NiCdTi2O6 (R3) by PW91 -> net moment 0.20 μB/atom